Formula & System & Theory & Remark & Result \\
\hline
a shorted capacitor of tetragonal (P42/nmc) HfO2 (100) between RuAl(110) electrodes & 8 cation planes thick, clamped to the polar phase's lattice, pseudocubic indices, fourfold axis in the plane along the polar phase's long axis, CsCl-type RuAl strained to fit the film, abrupt single-domain model, at the wider of its two interfaces & r2SCAN+rVV10 & not checked against measurements; the film's middle turned polar; the film reconstructed here & interfacial O–Al contact density (O in the film, Al in the electrode) 8.9 per nm²; shortest O(film)–Al(electrode) distance 1.83 angstrom; mean contact distance between the film's oxygen and the electrode's aluminum atoms 1.94 angstrom; interfacial O–Ru contact density (O in the film, Ru in the electrode) 8.9 per nm²; shortest O(film)–Ru(electrode) distance 2.15 angstrom; mean contact distance between the film's oxygen and the electrode's ruthenium atoms 2.24 angstrom \\
Pca2_1 Hf0.5Zr0.5O2(001) ferroelectric capacitor with RuAl(110) top and bottom electrodes in short circuit & 8 cation planes thick, ordered alloy, CsCl-type RuAl strained to fit the film, abrupt single-domain model, polarization counted from cubic fluorite, with 1 O removed for each outermost cation at its top interface, polarized toward the top interface, at the interface that the polarization points away from & r2SCAN+rVV10 & not checked against measurements & interfacial O–Al contact density (O in the film, Al in the electrode) 7.6 per nm²; shortest O(film)–Al(electrode) distance 1.83 angstrom; mean contact distance between the film's oxygen and the electrode's aluminum atoms 1.87 angstrom; interfacial O–Ru contact density (O in the film, Ru in the electrode) 11.4 per nm²; shortest O(film)–Ru(electrode) distance 2.13 angstrom; mean contact distance between the film's oxygen and the electrode's ruthenium atoms 2.23 angstrom \\
wurtzite ZnO(0001) capacitor with shorted NiAl(110) electrodes & 8 cation planes thick, CsCl-type NiAl strained to fit the film, abrupt single-domain model, at the interface that the polarization points away from & r2SCAN+rVV10 & not checked against measurements & interfacial O–Al contact density (O in the film, Al in the electrode) 11.1 per nm²; shortest O(film)–Al(electrode) distance 1.86 angstrom; mean contact distance between the film's oxygen and the electrode's aluminum atoms 1.92 angstrom; interfacial Zn–Ni contact density (Zn in the film, Ni in the electrode) 4.4 per nm²; shortest Zn(film)–Ni(electrode) distance 2.74 angstrom; mean contact distance between the film's zinc and the electrode's nickel atoms 2.74 angstrom \\